First-principles data

| compound | case | theory | remark | surface stress f_xx (x along the 9.17 Å cell edge, tensile > 0) [N/m] | transverse surface stress (90° to the 9.17 Å cell axis, tensile > 0) [N/m] | magnitude of the surface stress f_xy (x along the 9.17 Å cell edge) [N/m] |
|---|---|---|---|---|---|---|
| isolated slab of 6 cation layers cleaved from bulk rutile TiO₂ (P42/mnm) along the (101) plane | 2×1 lateral supercell (A = 50 Å²), top and bottom surfaces each carrying 5 H₂O | r2SCAN+rVV10 | not checked against measurements | -0.45 | -1.29 | 0.02 |